{"formula": "CaPtPdGa2", "sg": "P4/nmm", "case": "v_Ga^× center (5-fold site), 30-atom supercell", "xc": "HSE06", "density of states N(E) averaged over approximately EF ± 0.4 eV [states/eV per atom]": 0.338}
{"formula": "AlB2-type YSi2(10-11) surface", "case": "15.7 Å thick film", "xc": "r2SCAN", "average nearest-neighbour interatomic distance [Å]": 2.572, "vertical distance between the film's topmost and bottommost nuclei [Å]": 14.26, "minimum distance between any two atoms [Å]": 2.348}
{"formula": "delafossite LaCuO2", "sg": "R-3m", "case": "Rh_Cu center, 1-in-8 replacement", "xc": "SevenNet-l3i5 (machine-learned potential)", "ΔE_sub [eV]": 2.2}
{"formula": "Ta3Nb3W2C4", "sg": "P3m1", "case": "P_C center (next to 3 Nb and 3 W), 1-in-16 replacement", "xc": "r2SCAN", "density of states N(E) averaged over approximately EF ± 0.4 eV [states/eV per atom]": 0.363}